At the r2SCAN level, Sr2MgNi2 intermetallic [No. 71] shows a DOS at the Fermi level of 0.53 per eV per atom.
At the r2SCAN level, La2Pt6SnB [R-3m] shows a DOS at the Fermi level of 0.48 per eV per atom.
At the r2SCAN level, NbV2Co9 intermetallic [No. 123] shows a DOS at the Fermi level of 0.57 per eV per atom.
At the r2SCAN level, RuRhAl2 intermetallic [No. 225] shows a DOS at the Fermi level of 0.25 per eV per atom.
At the r2SCAN level, MoRu3 intermetallic [No. 59] shows a DOS at the Fermi level of 0.87 per eV per atom.
At the r2SCAN level, Na3Mn2InSe6 (sodium manganese indium selenide) [No. 12] shows a DOS at the Fermi level of 0.39 per eV per atom.
At the r2SCAN level, Pd8ZnAl2 [Immm] shows a DOS at the Fermi level of 0.38 per eV per atom.
At the r2SCAN level, TaRh3 intermetallic [No. 166] shows a DOS at the Fermi level of 0.50 per eV per atom.
According to r2SCAN, Y2IrSi3 (yttrium iridium silicide) [No. 69] has a DOS at the Fermi level of 0.26 per eV per atom.
According to r2SCAN, ScAg3Au12 [P4/mmm] has a DOS at the Fermi level of 0.34 per eV per atom.
At the r2SCAN level, Pr2Fe12P7 [P3] shows a DOS at the Fermi level of 0.65 per eV per atom.
According to r2SCAN, BaMn2Ga9 [P6/mmm] has a DOS at the Fermi level of 0.42 per eV per atom.
According to r2SCAN, MoNiAs2 (molybdenum nickel arsenide) [No. 194] has a DOS at the Fermi level of 0.32 per eV per atom.
At the r2SCAN level, Sc2PtSn intermetallic [No. 11] shows a DOS at the Fermi level of 0.19 per eV per atom.
According to r2SCAN, NaTa3N5 (sodium tantalum nitride) [No. 63] has a DOS at the Fermi level of 0.26 per eV per atom.
According to r2SCAN, ScCo4Ru intermetallic [No. 216] has a DOS at the Fermi level of 0.58 per eV per atom.